DFT results

[HSE] single N-for-O substitution in a low-density model of amorphous InGaZnO4 at 4.75 g/cm³, at an O site with original bond lengths of 1.83 and 1.85 Å (Ga–O) and 1.90 Å (Zn–O) (remark: a learned potential made the glass; not checked against measurements, and a related check on crystals missed; the RPA puts such levels lower in energy; one site in one model; includes a lasting rearrangement of the glass): (+/-) thermodynamic transition level below the conduction band edge = 0.89 eV